{"compound": "monoclinic Pb3SnI8", "space_group": "P2/m", "method": "PBE+D3(BJ)", "unit cell dimension a [angstrom]": 7.522, "unit-cell edge length b [angstrom]": 4.532, "lattice parameter c [angstrom]": 14.86, "mass density [g cm⁻³]": 5.812, "average nearest-neighbor distance ⟨d_NN⟩ [angstrom]": 3.219, "β (conventional cell) [deg]": 98.01}
{"compound": "monoclinic BiSb3SeTe5", "space_group": "Cm", "method": "PBE+D3(BJ)", "unit cell dimension a [angstrom]": 19.95, "unit-cell edge length b [angstrom]": 4.256, "lattice parameter c [angstrom]": 7.388, "mass density [g cm⁻³]": 6.887, "average nearest-neighbor distance ⟨d_NN⟩ [angstrom]": 2.975, "β (conventional cell) [deg]": 97.04}
{"compound": "PtPd5GeSi2", "space_group": "P1", "method": "DFT (r2SCAN)", "unit cell dimension a [angstrom]": 3.555, "unit-cell edge length b [angstrom]": 6.507, "lattice parameter c [angstrom]": 6.518}
{"compound": "tetragonal Sr2ScNbO6", "space_group": "P4/mmm", "method": "DFT-PBE", "unit cell dimension a [angstrom]": 4.072, "lattice parameter c [angstrom]": 8.197, "mass density [g cm⁻³]": 4.997, "average nearest-neighbor distance ⟨d_NN⟩ [angstrom]": 2.147, "mean separation ⟨d⟩ between strontium and its 12 closest neighbors [angstrom]": 2.895}